Computed values

formula & case & method & remark & I$_{IR}$ per cell (E ⊥ surface) [km/mol] \\
\hline
Si(100)-(2×1) surface made up of H–Si–Si–OH dimers with all OH groups on one side of the row & band of the bend of OH bonded to Si (one mode per cell) at the reacting site before the step O-H* + SiMe3(NMe2) → O-SiMe3* + HNMe2, simulation cell of 1.2 nm² & DFT (PBEsol) & not checked against measurements & 13 \\
(101)-oriented alpha-cristobalite SiO$_2$ with 4.9 Q3 Si-OH surface sites per nm² & band of the O-H stretch of hydrogen-bonded OH bonded to Hf and Si (one mode per cell) at the reacting site before the step O-HfCl3* + H2S → O-HfCl2(SH)* + HCl (earlier: HfCl4 binds at O-H and loses Cl as HCl), simulation cell of 1.6 nm² & rev-vdW-DF2 & not checked against measurements & 1.0 \\